ordered LiTa0.5Nb0.5O3 (R3, #146) by PET-OMat-S (machine-learned potential) → elastic-constant Debye temperature T_D 507.7 K
Hg7Se2Te5 (Cm, #8) by Stillinger-Weber (force field) → elastic-constant Debye temperature T_D 144.7 K
SrMgSe2 (P4/mmm) by GGA-PBEsol → elastic-constant Debye temperature T_D 303.8 K
CuAu-ordered Ga2AsP (P-4m2) by GGA-PBEsol → elastic-constant Debye temperature T_D 378.1 K
ordered GeS0.2Te0.8 (Cm, #8) by GGA-PBEsol → elastic-constant Debye temperature T_D 258.6 K
Cd2HgF6 (Immm) by GGA-PBEsol → elastic-constant Debye temperature T_D 264.1 K
IrPt3Ag4 (P-6m2) by PET-OMat-S (machine-learned potential) → elastic-constant Debye temperature T_D 254.1 K
ordered Si0.25Ge0.75 (P-4m2, #115) by WC → elastic-constant Debye temperature T_D 385.2 K